First-principles data

## vacancy-ordered double perovskite Cs₂PbCl₆ [Fm-3m]
DFT (r2SCAN) results
calculated density: 3.886 g/cm^3
average nearest-neighbor distance: 2.810 Å
a-axis length: 10.54 Å
average nearest-neighbor distance at the 6-coordinate Pb site: 2.548 Å
lab value: a = 10.42 Å (K2PtCl6 type)

## PbSiO4 [C2221]
DFT (PBE) results
calculated density: 4.475 g/cm^3
average nearest-neighbor distance: 1.789 Å
a-axis length: 10.90 Å
length of lattice vector b: 10.94 Å
unit-cell parameter c: 7.456 Å
average nearest-neighbor distance at the 4-coordinate Pb site: 2.093 Å